Within r2SCAN+rVV10, the reaction H2(g) + CH3* → H* + CH4(g) (exchange with a surface group; the molecule's H atom bonds to the surface group's C atom, and the rest of the molecule stays on the surface) at a surface Ga atom at the trench's edge on otherwise clean GaAs(001)-β2(2×4) (a neighbouring As bears H, 2.55 nm² cell) is found to have a zero-point correction to the activation barrier (from the adsorbed state) of 0.01 eV, a zero-point correction to the transition-state energy (relative to the separated reactants) of 0.07 eV, a zero-point correction to the adsorption energy before reaction of 0.06 eV and a zero-point correction to the reaction energy (from the separated reactants to the separated products) of 0.15 eV.
The band of the O-H stretch of weakly hydrogen-bonded OH bonded to Hf (the higher in wavenumber of 2 such; one mode per cell) at the reacting site after the step O-H* + HfI4 → O-HfI3* + HI on hydroxylated m-HfO2(-111) (2.3 terminal OH and 2.3 μ-OH per nm²) (1.3 nm² cell) was studied in rev-vdW-DF2 (remark: such values missed their lab check in r2SCAN+rVV10; the product may have lower forms), where its harmonic wavenumber equals 3622 cm-1.